Computed values

1. GeSi4Sn in P-3m1, In_Sn, 1 in 6: r²SCAN lattice constant a 3.978 Å, lattice constant c 19.87 Å, mean distance from the doped site to its 4 nearest neighbours 2.554 Å, change in volume per atom -0.204 %
2. Co2Fe3Mn2, (110) film, about 11 Å thick (on the ordered crystal's own axes), with Pt for the outermost Co: EV93 net moment 1.88 μB per atom
3. Pd2Ta in I4/mmm: r2SCAN+SOC density of states within about 0.2 eV of the Fermi level 0.450 states/eV per atom, mean Fermi velocity 4.399 10⁵ m/s
4. (11-20) Ni3PtSc4 surface in R-3m, 11.2 Å film: GGA-PBEsol density of states within about 0.2 eV of the Fermi level 0.700 states/eV per atom